compound & space group & system & theory & remark & O 1s BE shift referenced to the same crystallographic site in the pristine host [eV] & O 1s core-level binding energy shift relative to the average over O sites in the perfect crystal [eV] \\
\hline
InGaZnO4 & P2/m & Zn on Ga's site next to a vacancy of O, Ga and Zn ordered in rows, charge +1, on the O site with 2 Ga at 1.88 to 2.15 Å and 2 Zn at 1.97 Å, atom: O with 1 Zn at 1.94 Å and 3 In at 2.19 to 2.22 Å, 1.9 Å from the defect & PBEsol ΔSCF on r2SCAN geometries & such values missed their lab check & 0.20 & 0.07 \\